Calculated properties

HfO2 (space group Pca21), (100) surface, 7.8 Å film by PBEsol -> ionization energy 7.26 eV
WOSe (space group #187) by LDA -> bulk modulus 89 GPa